tungsten carbide (WC) in P-6m2, Pd_{C} by RPBE on r2SCAN geometries (remark: not checked against measurements) → defect formation energy of dissolved Pd, carbon chemical potential from diamond, Pd from its bulk 7.77 eV
4H-silicon carbide, nearest-neighbor Mg_{Si}–C_{Si} pair, Si_h–Si_k site pair, M(q = +1) = 3 μ_B, M(q = 0) = 2 μ_B by r2SCAN (remark: the spin is unsure; such values missed their lab check) → photoluminescence linewidth at 0 K for recombination of a conduction-band electron with the defect in charge state +1 0.31 eV
amorphous 4:1:1 indium-gallium-zinc oxide, O atom (bonded to 2 In and 1 Ga; 3.68 Å from the defect) at an O vacancy holding one H (charge -1; as H on metal; the missing O was bonded to 2 In, 1 Ga and 1 Zn; nearest metals Zn at 2.0 Å, In at 2.2 Å, In at 2.3 Å, Ga at 2.5 Å and Ga at 3.3 Å) by HSE06 on r2SCAN geometries (remark: such values missed their lab check; a learned potential made the glass; it may ionize in a larger cell; metals trap two of the electrons, and in HSE06 such forms are almost never as stable as charge +1) → C_Q(¹⁷O) 4.72 MHz
a free-standing (210) film of 8 cation layers cut from antipolar orthorhombic (Pbca) Hf0.5Zr0.5O2, indexed on a 10.0 × 5.2 × 5.1 Å cell, Hf and Zr in alternate planes, with 6 H2O taken up on each face per 73 Å² cell by r2SCAN+rVV10 (remark: not checked against measurements) → surface stress σ_s parallel to the 5.06 Å side of the cell (+ tensile, − compressive) -0.34 N/m, surface stress σ_s perpendicular to the 5.06 Å cell vector (negative if compressive) 0.01 N/m, absolute off-diagonal component of the surface stress tensor, with one axis along the 5.06 Å cell edge 0.00 N/m
(101) face of α-cristobalite (SiO2) bearing 4.9 single silanols (≡Si–OH) per square nanometre, reaction O-H* + POCl3 → O-POCl2* + HCl (first ligand exchange), slab area 1.63 nm² per cell by r2SCAN+rVV10 → zero-point energy correction to the activation barrier from the adsorbed state -0.05 eV, ZPE contribution to the barrier height measured from the separated reactants -0.02 eV, zero-point vibrational energy (ZPVE) correction to the adsorption energy prior to reaction 0.03 eV, ZPE(separated products) − ZPE(separated reactants) -0.09 eV
Si–O bond-breaking step in the wet etching of SiO2 (modeled by the Si(OSiH3)2F-OSiH3 cluster) by CH3COOH(aq), explicit solvation by 3 further H2O, 1 mol dm⁻³ etchant, by an associative mechanism by r2SCAN-D4/SMD//B3LYP-D4 (remark: this method missed its lab check) → free energy of the pre-reaction complex with respect to the isolated reactants at 25 °C 24.4 kJ mol⁻¹, Gibbs energy of activation Δ‡G for TS1 measured from the isolated reactants (formation of the Si-O bond, 25 °C) 56.9 kJ mol⁻¹, Gibbs free energy of the intermediate (adduct) relative to the separated reactants at 25 °C 51.3 kJ mol⁻¹, free energy of the second transition state (Si–O bond breaking and hydrogen transfer) with respect to the isolated reactants at 25 °C 79.0 kJ mol⁻¹, free energy of the product complex with respect to the isolated reactants at 25 °C 62.2 kJ mol⁻¹
an O vacancy near the interface of SiO2 on Si(001) (model 3), 5.7 Å into the amorphous SiO2 from interface 1, total charge 0, reaction: Si-Si + NH3 → Si-NH2 + H-Si by HISS (remark: one path at one site in one model; an end point may not be fully relaxed; may include a change elsewhere in the stack; not checked against measurements) → initial-state energy relative to the isolated neutral site and gas-phase NH3 -0.20 eV, transition-state energy relative to the isolated neutral site and gas-phase NH3 0.60 eV, final-state energy relative to the isolated neutral site and gas-phase NH3 -1.83 eV
w-aluminum nitride, nearest-neighbor V_{N}–Ge_{Al} pair, spin state with total moment 0 μB for defect charge -2 and 1 μB for defect charge -3 by HISS → mass-weighted displacement ΔQ between charge states -2 and -3 2.93 amu^½ Å, largest atomic displacement between the -2 and -3 charge states 0.37 angstrom
Ni interstitial in a-ZrO2, total cell charge +1, mean over cells of the lowest-energy site by r2SCAN (remark: this method missed its lab check; a learned potential made the glass) → NN distance around Ni 1.93 angstrom
interstitial O near the interface of orthorhombic Hf0.5Zr0.5O2(100) on amorphous SiO2, 0.4 Å into the orthorhombic Hf0.5Zr0.5O2 from interface 2, bonded to 1 Hf + 1 Si + 1 Zr at charge +2, bonded to 1 Hf + 1 Si + 1 Zr at charge -2 by HSE06 (remark: one site in one model; the defect moves or rebonds away from this site; this method missed its lab check) → ε(0/-2) − E_VBM, a-SiO2 2.87 eV, trap depth below the conduction band of amorphous SiO2, 0/-2 transition 4.60 eV
AlH(CH3)2 adsorbed on Al-terminated Al3Ta(110) precovered with 8.6 CH3O per nm², 1.4 nm² cell by RPBE//rev-vdW-DF2 (remark: the layer has a lower arrangement that the search missed; a rough estimate, and no saddle; the path's top lies elsewhere) → penetration energy of the molecule through the preadsorbed layer vs. gas phase 2.25 eV
homogeneous gas reaction in which TiBr4 and In(CH3)3 swap ligands to yield Ti(CH3)Br3 and In(CH3)2Br by r2SCAN-D4//ωB97X-D3(BJ) (remark: not checked against measurements) → ΔH_rxn at 298 K -16.1 kJ mol⁻¹
Mn at the Σ11 (113)[1-10] symmetric tilt grain boundary in bcc Mo, substituting for Mo, 3.04 solute atoms per nm² by r2SCAN + Landauer transport (remark: this method missed its lab check on pure metals' clean boundaries; the functionals differ widely on the added resistance; what a magnetic solute adds depends strongly on the functional; the functionals differ on the solute's moment; may not be converged) → AR_↑ 2.07 fΩ m², RA_↓ 1.83 fΩ m²
reaction Rh(acac)(CO)2* + O* → Rh(CO)2* + CH3C(O)2CHC(CH3)O* on Rh(211) precovered with 7.9 O per nm², 1.78 nm² cell, acac: acetylacetonate by rev-vdW-DF2 (remark: this method missed its lab check on clean surfaces' barriers; the surface itself rearranges; the layer rearranges into a higher form than its reference, and a lower one may exist; the barrier may be too low, as DFT didn't follow the whole path; DFT didn't follow the whole path) → activation barrier from reactants adsorbed at infinite separation 1.15 eV
non-crystalline In-Ga oxide of metal composition In:Ga = 2:1, O atom (of a hydroxyl; neighbours Ga at 1.90 Å (which has 5 O), In at 2.08 Å (5 O); H at 0.987 Å; 0.99 Å from the defect) at interstitial H (charge +1; as a hydroxyl; nearest metals Ga at 2.5 Å, In at 2.7 Å, In at 2.8 Å, Ga at 3.1 Å and In at 3.1 Å) by HSE06 ΔSCF on r2SCAN geometries (remark: a learned potential made the glass; includes a lasting rearrangement of the glass; without the cell's charged background, about 0.2 eV higher per unit of positive charge) → O 1s core-level shift (CLS) from the mean O binding energy in the pristine film 1.85 eV
HF2⁻-mediated W–O bond scission in the WO3 model cluster WO2(OH)-OWO2OH in water, 6 additional explicit water molecules, 1 M etchant, pathway in which the metal first binds the incoming group by ωB97M-V/C-PCM//B3LYP-D4 (remark: this method missed its lab check; includes the metal's uptake of water; the metal may hold too few waters; forms with a further bridge, which can be much lower, were left out) → free energy of the product complex with respect to the isolated reactants at 25 °C -122.7 kJ mol⁻¹